Calculated properties

| formula | space group | functional | magnetic moment [μB per atom] |
|---|---|---|---|
| PdCaO2 | C2/m | DFT-r2SCAN | 0.00 |
| ordered Ti2NbGa0.5Al0.5H | I4/mmm | DFT-PBEsol | 0.00 |
| Zr8Tc | R-3 | DFT-r2SCAN | 0.00 |
| Be2PoTe | R3m | r2SCAN+rVV10 | 0.00 |
| Al2Ge4O11 | P-1 | r2SCAN+D4 | 0.00 |
| BaSn2S2 | P-3m1 | r2SCAN+rVV10 | 0.00 |
| dititanium nitride (Ti2N) | Fd-3m | DFT-r2SCAN | 0.00 |
| Li5Cd4SnSb3 | P-42m | DFT-r2SCAN | 0.00 |
| Al9Mn2C5N | P3m1 | DFT-r2SCAN | 0.00 |
| NbC8 | P6/mmm | DFT (LDA) | 0.00 |
| beta-antimony(III) bromide | - | r2SCAN+rVV10 | 0.00 |
| Ti4La2PbO12 | I4/mmm | DFT-HSE06 | 0.00 |